First-principles data

## an O vacancy near the interface of orthorhombic Hf0.5Zr0.5O2(100) on amorphous SiO2, 1.9 Å into the amorphous SiO2 from interface 1
HISS results
remark: one site in one model; the defect moves or rebonds away from this site; a nearby site is lower; a lower state of another sort isn't counted; the same calculation in HSE06 missed its lab check
ε(+2/0) − E_VBM (orthorhombic Hf0.5Zr0.5O2): 3.02 eV